First-principles data

Formula  Space group  Case  Theory  Result
hexagonal Mn₂GaN  P6₃/mmc, hexagonal  double counting: following, bands: r2scan, kelvin: 600  r2SCAN+DMFT at 600 K  relative DMFT spectral weight of the magnetic ions at the poorer gap edge (taken as 0 for no gap or a gap set by a wide band) 0.00 %
monoclinic GeSb₂Se₅  C2/m, monoclinic  -  r2SCAN+rVV10  magnetic moment 0.00 μ_B/atom
tetragonal Fe₃Co₄ (001) surface  I4/mmm, tetragonal  -  DFT-r2SCAN  specific surface energy 2.79 J/m^2
cubic VRe₂Mn  Fm3̄m, cubic  double counting: fixed, bands: r2scan, kelvin: 600  r2SCAN+DMFT at 600 K with a fixed double counting  relative DMFT spectral weight of the magnetic ions at the poorer gap edge (taken as 0 for no gap or a gap set by a wide band) 0.00 %
tetragonal Ta₄Si  P4₂/m, tetragonal  -  DFT-r2SCAN  magnetic moment 0.00 μ_B/atom
monoclinic Ge₃S₅  C2/c, monoclinic  -  r2SCAN+rVV10  magnetic moment 0.00 μ_B/atom
Cs2V2Te2S  Cmmm  -  DFT-HSE06  theoretical bandgap energy 1.85 eV
cubic Sc₅Co₈Sn₃  Pm3̄m, cubic  double counting: fixed, bands: pbesol, kelvin: 600  PBEsol+DMFT at 600 K with a fixed double counting  relative DMFT spectral weight of the magnetic ions at the poorer gap edge (taken as 0 for no gap or a gap set by a wide band) 0.00 %